LAK on r2SCAN geometries gives an H atom (of a hydroxyl; nearest O at 0.972 and 1.90 Å; its O has Ga at 2.00 Å (which has 5 O), Zn at 2.04 Å (5 O), In at 2.31 Å (5 O)) at interstitial H (charge -1; as a hydroxyl; nearest metals Ga at 2.3 Å, Ga at 2.4 Å, Zn at 2.4 Å, In at 2.6 Å and Zn at 2.7 Å) in glassy InGaZnO4 (remark: such values missed their lab check, which had only other elements; a learned potential made the glass; it may ionize in a larger cell; metals trap two of the electrons, and in HSE06 such forms are almost never as stable as charge +1; includes a lasting rearrangement of the glass) a quadrupole coupling C_Q of ²H of 0.258 MHz and a field-gradient asymmetry η of 0.02.

ωB97M-V//r2SCAN+rVV10 with a CCSD(T) cluster correction predicts that the etch step (*O)2Si(OH)2 + HF(g) → (*O)SiF(OH)2 + *OH (HF breaking the Si-O back bond, with a neighbouring group of the surface as the proton's relay) on OH-covered SiO2 (0001) surface (α-quartz model) with 9.7 silanediol-type hydroxyls per nm², counted as OH (surface area of 1.44 nm² per cell) (remark: r2SCAN+rVV10 missed its lab check on barriers; a higher saddle may lie on the way) has an activation barrier (from the adsorbed state) of 1.92 eV, a transition-state energy (relative to the separated reactants) of 1.47 eV and a reverse barrier of 0.93 eV.